CaMg2MnSe4 (space group Fmmm, orthorhombic), V_Mn^0 defect, 32-atom simulation cell, with respect to the elemental phases / HSE06 hybrid DFT (remark: doubtful: it includes the strain energy of another functional's geometry) / energy of formation 3.83 eV
BaMn2Ge2(101) (space group I4/mmm, tetragonal), t_film = 11.5 Å / GGA-PBEsol / mean nearest-neighbour distance 2.555 Å / extent of the slab's atomic coordinates along the surface normal 10.35 Å / shortest interatomic distance 2.323 Å
lanthanum oxide (La2O3) (space group R-3c, rhombohedral), (0001) surface plane, t_film = 10.3 Å / HISS+SOC / ionization energy 3.93 eV
La2CeSn3Bi6 (space group C2/m) / GGA-PBEsol / density of states within about 0.4 eV of the Fermi energy 1.049 states/eV per atom / ΔH_mix relative to LaSnBi2 (P4/mmm) and CeSnBi2 (P4/mmm) 0.162 meV/atom / Voigt–Reuss–Hill shear modulus 21.12 GPa / isotropic Young's modulus in the Voigt–Reuss–Hill (VRH) scheme 56.75 GPa / largest normal-mode wavenumber at the simulation cell's Brillouin-zone center 120.3 cm-1 / Poisson's ratio ν_H in the Hill approximation 0.344
Ca2TeCl2 (space group P-3m1, trigonal) / DFT-LDA (remark: without LO-TO splitting) / highest phonon wavenumber at q = 0 (without LO–TO splitting) 227 cm-1
Hf2Se3 (space group R-3, rhombohedral), V_Hf^0 defect (site 1 of 3), 30-atom host supercell, Se-rich regime / DFT-LDA (remark: doubtful: it includes the strain energy of another functional's geometry) / energy of formation -2.54 eV
HfTi2MoN4 (space group P-3m1, trigonal), Hf_Ti^0 defect, 32-atom simulation cell, with respect to the elemental phases / rMS-RPBEl (remark: doubtful: it includes the strain energy of another functional's geometry) / energy of formation 0.43 eV
ordered Ge0.3125Si0.6875 (space group P3m1, trigonal), V_Ge^0 defect (site 2 of 5), 64-atom host supercell, Si-rich regime / GGA-PBEsol / energy of formation 2.45 eV